Calculated properties

1. NaBaZrBiO6 [P4/nmm], uniaxial [110] strain of -0.5%: MACE-MPA-0 (machine-learned potential) V/N 15.1 Å³/atom
2. ordered Ba0.5Sr0.5ZrO3 [I-42m]: SevenNet-l3i5 (machine-learned potential) lowest optical phonon frequency at Γ (imaginary shown as negative) -63.51 cm⁻¹